Simulation summary

## Cs2CaCuBr5 in Cmc21
r2SCAN + SOC results
VB spin splitting: 0.00 meV
valence-band spin-splitting strength α_v: 0.09 eV Å
conduction band spin-splitting energy: 0.00 meV

## LiAgZrSe3 in P21/m
r2SCAN + SOC results
VB spin splitting: 0.00 meV
valence-band spin-splitting strength α_v: 0.00 eV Å
conduction band spin-splitting energy: 0.00 meV
conduction-band spin-splitting constant α: 0.00 eV Å

## LiTaO3 in R-3c
r2SCAN + SOC results
VB spin splitting: 0.00 meV
valence-band spin-splitting strength α_v: 0.00 eV Å
conduction band spin-splitting energy: 0.00 meV
conduction-band spin-splitting constant α: 0.00 eV Å

## Cs2LiVS4 in Fddd
r2SCAN + SOC results
VB spin splitting: 0.00 meV
valence-band spin-splitting strength α_v: 0.00 eV Å
conduction band spin-splitting energy: 0.00 meV
conduction-band spin-splitting constant α: 0.00 eV Å